Calculated properties

[r2SCANh] olivine-type CoPO4, P-site As (As_P), 25% As (remark: not the ground state): calculated gap between the highest occupied and lowest unoccupied levels = 0.000 eV, total spin magnetic moment of the cell = 14 μ_B, highest spin moment of any atom = 3.170 μ_B
[PBE0] VSrNaF6 (P312), neutral Sr interstitial (Sr_i), 27-atom cell (remark: doubtful: the k-mesh, or the interpolation on it, may be too coarse): calculated gap between the highest occupied and lowest unoccupied levels = 0.519 eV
[WC] AlIn7P4As4 (Pm), As-site Si (Si_As) (site 3 of 4), 12.5% Si: calculated gap between the highest occupied and lowest unoccupied levels = 0.000 eV
[DD-RSH-CAM] TiPbO3 (P21/m), Pb-site Sb (Sb_Pb), 1 in 6: calculated gap between the highest occupied and lowest unoccupied levels = 2.795 eV, total spin magnetic moment of the cell = 1 μ_B, highest spin moment of any atom = 0.728 μ_B
[DFT (LDA)] In4Ga3N7 (Cm), S substituting for N (site 6 of 7), 1 in 21: calculated gap between the highest occupied and lowest unoccupied levels = 0.000 eV
[r2SCAN+D3(BJ)] β-MoSi2 (P6222): calculated gap between the highest occupied and lowest unoccupied levels = 0.150 eV
[DFT-PBEsol] Pb2CdSeTe2 (P3m1), P substituting for Te (next to 6 Pb), 1 in 8: calculated gap between the highest occupied and lowest unoccupied levels = 0.000 eV
[DFT-PBEsol] InSc5Y2N8 (P4/mmm): calculated gap between the highest occupied and lowest unoccupied levels = 0.161 eV
[DFT-PBEsol] OsRuTe4 (P2/m), Os-site Bi (Bi_Os), 1 in 4: calculated gap between the highest occupied and lowest unoccupied levels = 0.000 eV
[hybrid DFT (HSE06)] 21R-SiC (R3m), C-site Br (Br_C) (site 1 of 7), 14.3% Br: calculated gap between the highest occupied and lowest unoccupied levels = 0.000 eV
[hybrid DFT (HSE06)] Hg4ZnSe5 (I-4m2), Cd substituting for Zn, 1 in 5: calculated gap between the highest occupied and lowest unoccupied levels = 0.146 eV
[TM] Sn3Pb3S4Se2 (P-1), Sn-site Au (Au_Sn) (next to 3 S and 3 Se), 1 in 9: calculated gap between the highest occupied and lowest unoccupied levels = 0.000 eV
[DFT (LDA)] In2GaAl3As6 (P3m1), Sn substituting for In (site 2 of 2), 1 in 8: calculated gap between the highest occupied and lowest unoccupied levels = 0.000 eV
[DFT (LDA)] Ga7As3Sb4 (Cm), neutral Sb antisite on the Ga site (Sb_Ga) (site 4 of 7), 42-atom cell: calculated gap between the highest occupied and lowest unoccupied levels = 0.000 eV
[hybrid DFT (HSE06)] HgBeGeSe4 (I-4), neutral Ge antisite on the Be site (Ge_Be), 35-atom cell: calculated gap between the highest occupied and lowest unoccupied levels = 0.884 eV
[r2SCAN+rVV10] Mo2W2STe7 (P3m1), W-site Cr (Cr_W) (next to 6 Te), 1 in 6: calculated gap between the highest occupied and lowest unoccupied levels = 0.180 eV
[DD-r2SCANH] Zr2N2Se (P63/mmc), N-site Ge (Ge_N), 1 in 16: calculated gap between the highest occupied and lowest unoccupied levels = 0.445 eV, total spin magnetic moment of the cell = 1 μ_B, highest spin moment of any atom = 0.202 μ_B
[hybrid DFT (HSE06)] Si8Ge5Sn3 (P3m1), Mn substituting for Si (site 5 of 8), 1 in 24 (remark: doubtful: the moment doesn't fit the electron count, so bands are partly filled on this k-mesh): calculated gap between the highest occupied and lowest unoccupied levels = 0.000 eV, total spin magnetic moment of the cell = 4 μ_B, highest spin moment of any atom = 4.146 μ_B
[DD-RSH-CAM] TiI2O7 (Cmc21), O-site N (N_O) (site 1 of 4), 1 in 28: calculated gap between the highest occupied and lowest unoccupied levels = 2.389 eV, total spin magnetic moment of the cell = 1 μ_B, highest spin moment of any atom = 0.700 μ_B
[SOGGA] BiIn2SbTe4 (P2/m), neutral In antisite on the Bi site (In_Bi), 32-atom cell: calculated gap between the highest occupied and lowest unoccupied levels = 0.000 eV
[r2SCAN+rVV10] GaIn3As4 (P3m1), Ga-site Si (Si_Ga), 1 in 4: calculated gap between the highest occupied and lowest unoccupied levels = 0.000 eV
[DFT (LDA)] HfBaS3 (Cmmm), Hf-site vanadium, 1 in 6: calculated gap between the highest occupied and lowest unoccupied levels = 0.000 eV
[r2SCAN+rVV10] rhombohedral BiBaO3, Bi-site Pb (Pb_Bi) (site 1 of 2), 1 in 6: calculated gap between the highest occupied and lowest unoccupied levels = 0.000 eV
[vdW-DF2] Pt2Sn2S5Se3 (P3m1), Pt-site Al (Al_Pt) (next to 6 S), 1 in 6: calculated gap between the highest occupied and lowest unoccupied levels = 0.000 eV
[GW (G0W0 from r2SCAN)] KGaSe2 (C2/c), As substituting for Se, 1 in 16: calculated gap between the highest occupied and lowest unoccupied levels = 1.825 eV
[BEEF-vdW] Hg7CdTe8 (Cm): calculated gap between the highest occupied and lowest unoccupied levels = 0.000 eV
[GFN1-xTB (tight binding)] ZrSe2 (P4/nmm), Sb substituting for Se (8-fold site), 1 in 16: calculated gap between the highest occupied and lowest unoccupied levels = 0.000 eV
[DFT (r2SCAN)] Ga5InP3As3 (Pmm2), neutral As antisite on the Ga site (As_Ga) (next to 4 As), 24-atom cell: calculated gap between the highest occupied and lowest unoccupied levels = 0.180 eV
[HISS] CuC2N3 (Cmcm), Cu-site Ir (Ir_Cu), 16.7% Ir: calculated gap between the highest occupied and lowest unoccupied levels = 1.844 eV, total spin magnetic moment of the cell = 2 μ_B, highest spin moment of any atom = 1.077 μ_B
[hybrid DFT (HSE06)] Al2Nb3C (P4132), Nb-site Cr (Cr_Nb), 8.33% Cr (remark: doubtful: the moment doesn't fit the electron count, so bands are partly filled on this k-mesh): calculated gap between the highest occupied and lowest unoccupied levels = 0.000 eV, total spin magnetic moment of the cell = 2 μ_B, highest spin moment of any atom = 2.982 μ_B
[GW (G0W0 from r2SCAN)] La2OS2 (Ibam), O-site N (N_O), 1 in 6: calculated gap between the highest occupied and lowest unoccupied levels = 0.925 eV
[DFT-PBEsol] Hg4Mg2Se3Te3 (P1): calculated gap between the highest occupied and lowest unoccupied levels = 0.000 eV